Computed values

Within r2SCAN, Ir migration by the interstitial mechanism in Ta5N6 (space group P63/mcm) is found to have a Bader charge of Ir (in the lowest state) of -0.18 e, a magnetic moment of Ir (in the lowest state) of 0 μB, a relaxation volume (in the lowest state) of 16.6 Å³, a shortest Ir-N distance (in the lowest state) of 1.98 Å and a shortest Ir-Ta distance (in the lowest state) of 2.57 Å.

a shorted capacitor of wurtzite Al0.67Sc0.33N (0001) on Pt(111) and under Ti(0001) (8 cation planes thick, ordered alloy with zigzag chains of the rarer cation, fcc Pt and hcp Ti strained to fit the film, single domain, polarized away from the top interface) was studied in TASK on r2SCAN+rVV10 geometries (remark: the same calculation in HSE06 missed its lab check; an electrode reconstructed; an interface reacted), where its electron barrier (interface that the polarization points away from) equals 1.40 eV, its electron barrier (interface that the polarization points toward) equals 2.77 eV, its hole barrier (interface that the polarization points away from) equals 2.73 eV and its hole barrier (interface that the polarization points toward) equals 1.36 eV.

Within r2SCAN, Si occupying the Ru site at the (110) glide plane, sheared to the top of the [001] slip barrier, in ruthenium monoaluminide (RuAl) (space group Pm3̄m) (remark: this method probably overstates the magnetism) is found to have a Bader charge of Si (on the site nearest the fault plane) of -0.63 e, a distance from Si to its nearest atom (on the site nearest the fault plane) of 2.514 Å, a Bader charge of Si (far from the fault) of -0.87 e and a distance from Si to its nearest atom (far from the fault) of 2.696 Å.

Within HSE06, interstitial O near the a-Al₂O₃/a-SiO₂ interface (5.5 Å into the amorphous SiO2 from interface 1, bonded to 2 Si at charge +1, bonded to 2 Si at charge -2) (remark: one site in one model; the defect moves or rebonds away from this site; not converged with the cell's size; this method missed its lab check; includes rebonding) is found to have a vertical level above valence band of amorphous Al2O3 (charge +1 to 0) of 2.61 eV, a relaxation energy after the vertical transition (charge +1 to 0) of 1.94 eV and a mass-weighted displacement ΔQ between the charge states (+1/0) of 5.8 amu^½ Å.

Within RPBE//rev-vdW-DF2, SiH₃N(CH₃)₂ on amidinate-precovered (1.3 iPr-amd nm⁻²) Si-terminated CoSi₂(111) (1.49 nm² cell, iPr-amd: N,N'-diisopropylacetamidinate) (remark: the same calculation in rev-vdW-DF2 missed its lab check on clean surfaces; it may split as it lands) is found to have an adsorption energy (negative if bound) of 1.79 eV.

An In atom (bonded to 5 O; 3.20 Å from the defect) at an O vacancy holding two H (charge 0; as two H on metals; the missing O was bonded to 1 In and 3 Zn; nearest metals Zn at 1.8 Å, In at 1.8 Å, Zn at 2.2 Å, Zn at 2.7 Å and In at 3.2 Å) in indium zinc oxide (amorphous, 1 In per 2 Zn) was studied in LAK on r2SCAN geometries (remark: such values missed their lab check, which had only other elements; a learned potential made the glass), where its quadrupole coupling C_Q of ¹¹⁵In equals 265 MHz.

Within ωB97X-D3(BJ), gaseous Te(NEtMe)2⁻ (doublet, anion of: bis(ethylmethylamido)tellurium) is found to have a zero-point energy of 5.927 eV.

Within r2SCAN, the Cl-decorated V_O near the interface between the (001) face of monoclinic HfO₂ and amorphous SiO₂ (0.2 Å into the monoclinic HfO2 from interface 1) (remark: one site in one model; a metastable level in HSE06; the defect moves or rebonds away from this site; includes a wider rearrangement of the stack; its depth differs with its charge; the same calculation in HSE06 missed its lab check) is found to have a transition level above valence band of monoclinic HfO2 (+1/0) of 3.97 eV and a transition level above valence band of monoclinic HfO2 (0/-1) of 3.15 eV.

Within r2SCAN, interstitial Si at the C core of the basal 90° Shockley partial in SiC (space group P63mc) (4H polytype, Burgers vector 1/3⟨1-100⟩, line along ⟨11-20⟩, glide plane (0001), core structure: glide set, with the single-period reconstruction, one defect per 12.3 Å of line) is found to have a distance of its best site from the core's centre (charge 0) of 0.3 Å and an excess Voronoi volume of its best site in the clean core (charge 0) of -3.7 %.

Within rev-vdW-DF2, the surface reaction H₂O* + I* → HI* + OH* on an Al/Cu-terminated η2-CuAl(001) slab in the b < c < a axis setting is found to have a O-H distance in the transition state (breaking bond) of 2.57 Å, a H-I distance in the transition state (forming bond) of 1.66 Å, a magnitude of the transition state's imaginary frequency (rigid slab) of 315 cm-1, a net Bader charge on the adsorbate in the transition state of -0.91 e and a zero-point correction to the forward barrier of -0.18 eV.

an O vacancy with added H near the Al₂O₃/As-terminated In₀.₅Ga₀.₅As(001) interface (1.0 Å into the amorphous Al2O3 from interface 1, the upper As-terminated (001) face of In0.5Ga0.5As against Al2O3) was studied in HSE06 (remark: one site in one model; the glass itself may hold the carrier; this method missed its lab check), where its transition level above valence band of In0.5Ga0.5As (+1/-1) equals 0.47 eV.

Within LAK on r2SCAN geometries, a Ga atom (bonded to 4 O at 1.78 to 1.93 Å) in amorphous In-Ga-Zn oxide (In:Ga:Zn = 1:4:1) (defect-free, quenched sample 5) (remark: such values missed their lab check; a learned potential made the glass) is found to have a quadrupole coupling C_Q of ⁷¹Ga of -24.0 MHz.

Within r2SCAN on HSE06 geometries, a pair made of the hydrogen interstitial and an yttrium dopant on a zirconium site in ordered Hf₀.₅Zr₀.₅O₂ (space group Pc) (polar orthorhombic phase, Hf and Zr in alternate (001) planes, charge +1, spin 1/2, about C1 symmetry, nucleus: Hf with 7 O at 2.09 to 2.26 Å, 2.1 Å from the atom with the most spin) (remark: a lower, rearranged state exists; the isotropic part lacks core polarization) is found to have an isotropic ¹⁷⁷Hf hyperfine coupling a of -17.6 MHz and an axial ¹⁷⁷Hf hyperfine coupling b (A∥ = a + 2b) of -0.47 MHz.

A pair made of a hafnium dopant on a silicon site and a carbon dopant on a silicon site in beta-trisilicon tetranitride (charge -2, atom: C with 2 N at 1.31 to 1.38 Å and 1 Si at 2.03 Å, part of the defect) was studied in r2SCAN, where its Bader charge of C (ground state) equals 0.69 e.

Within RPBE//rev-vdW-DF2, the reaction Al(CH3)2Cl* → Al(CH3)Cl* + CH3* on Al/Sc-terminated Al3Sc(111) precovered with 16.4 Al per nm² (1.16 nm² cell) (remark: the surface itself rearranges; an adsorbed state may be short-lived; the saddle has no imaginary mode on a rigid slab) is found to have an activation barrier from the adsorbed reactant of 0.47 eV.

An N atom (bonded to 2 C and Si, and to Ru of the surface) of intact adsorbed SiH2(NEt2)2 on Ru(0001) with a quarter monolayer of atomic oxygen adsorbed at hcp hollows in a (2×2) arrangement (coverage 0.57 per nm²) was studied in PBEsol ΔSCF on r2SCAN+rVV10 geometries (remark: its lab check passed, but had no case like this; partly dissociated, with a bond stretched by over 18%; at best metastable, as a reacted form is lower; a bond of the surface opens), where its core-level N 1s binding energy (from the Fermi level, calibrated to one measured line) equals 398.71 eV.

C at the coherent Σ3 (112)[11̄0] twin STGB of W (bcc) (interstitial, 8.13 solute atoms per nm²) was studied in PBEsol+SOC + Landauer transport (remark: the same calculation in r2SCAN missed its lab check on pure metals' clean boundaries; may not be converged), where its specific resistance added to the clean boundary's equals 0.51 fΩ m², its specific resistance equals 1.70 fΩ m², its mean electron reflection probability equals 57.0 % and its Landauer conductance per area equals 0.3357 ×10¹⁵ S/m².

A pair made of an oxygen dopant on an arsenic site and a magnesium dopant on a gallium site in zinc-blende gallium monoarsenide (space group F4̄3m) (charge 0, atom: As with 3 Ga at 2.42 to 2.43 Å and 1 Mg at 2.60 Å, 2.6 Å from the defect) was studied in HSE06 ΔSCF on r2SCAN geometries (remark: such values missed their lab check; one k-point can split like atoms by about 0.3 eV), where its core-level As 3d binding-energy shift (relative to the perfect crystal) equals -0.50 eV.

Within r2SCAN+rVV10//rev-vdW-DF2, the splitting of an acac ligand from adsorbed Ir(acac)3, giving adsorbed Ir(acac)2 and co-adsorbed acac, on the iridium (111) surface precovered with 3.7 CH₃ per square nanometre (1.61 nm² cell, acac: acetylacetonate) (remark: the same calculation in rev-vdW-DF2 missed its lab check on clean surfaces' barriers; any barrier to entering the layer is left out; DFT didn't follow the whole path) is found to have an energy of the transition state relative to the gas-phase reactant of -0.90 eV.

Within HSE06 on r2SCAN geometries, an O atom (bonded to 1 In, 1 Ga and 2 Zn; 3.15 Å from the defect) at an O vacancy holding one H (charge -1; as H on metal; the missing O was bonded to 2 Ga and 2 Zn; nearest metals Ga at 1.6 Å, Zn at 1.7 Å, Zn at 2.0 Å, Ga at 2.5 Å and Zn at 3.4 Å) in a-InGaZnO₄ model prepared by cooling at 3 K/ps (remark: such values missed their lab check; a learned potential made the glass; it may ionize in a larger cell; metals trap two of the electrons, and in HSE06 such forms are almost never as stable as charge +1) is found to have a quadrupole coupling C_Q of ¹⁷O of -2.97 MHz.

Within r2SCAN+rVV10, a surface O atom (bonded to Hf, and to Zr of the adsorbate; level with the adsorbate-free surface's top heavy atom) beside the adsorbed product of the step O-H* + ZrCp(NMe2)3 → O-Zr(C5H5)(NMe2)2* + HNMe2 on a-HfO₂ (6.7 OH/nm²) (coverage 0.84 per nm²) (remark: one small patch, and a learned potential made the glass; the product may have lower forms) is found to have a bond length O-Hf of 2.01 Å and a bond length O-Zr (to the adsorbate) of 1.90 Å.

An yttrium dopant on an aluminum site in rhombohedral lanthanum aluminium oxide was studied in HSE06, where its distance from the Y atom to its nearest neighbour, O (charge +1) equals 2.10 Å, its displacement of the Y atom from the lattice site (charge +1) equals 0.05 Å, its distance from the Y atom to its nearest neighbour, O (charge 0) equals 2.11 Å and its displacement of the Y atom from the lattice site (charge 0) equals 0.00 Å.

An O atom (bonded to 2 In and 1 Ga; 2.85 Å from the defect) at interstitial H (charge -1; as H on metal; nearest metals Ga at 1.7 Å, Zn at 1.7 Å, Ga at 2.5 Å, In at 3.5 Å and In at 3.6 Å) in amorphous phase of In-Ga-Zn-O with 2:3:1 cation stoichiometry was studied in LAK on r2SCAN geometries (remark: such values missed their lab check; a learned potential made the glass; usually not the lowest form at this charge; includes a lasting rearrangement of the glass), where its quadrupole coupling C_Q of ¹⁷O equals 4.82 MHz.

Within r2SCAN, an In atom (neighbours O at 2.09, 2.09, 2.12, 2.18, 2.32 and 2.35 Å; nearest metal Ga at 3.03 Å; 2.92 Å from the defect) at interstitial H (charge +1; as a hydroxyl; nearest metals In at 2.8 Å, In at 2.9 Å, In at 2.9 Å, In at 3.0 Å and In at 3.0 Å) in amorphous phase of In-Ga-Zn-O with 10:1:1 cation stoichiometry (remark: not checked against measurements; a learned potential made the glass; includes a lasting rearrangement of the glass; without the cell's charged background, about 0.2 eV higher per unit of positive charge; with the core hole its sign may differ) is found to have an initial-state In 1s binding-energy shift (relative to its element's mean in the defect-free film) of -0.28 eV and an initial-state In 1s binding-energy shift (relative to the same atom without the defect) of -0.26 eV.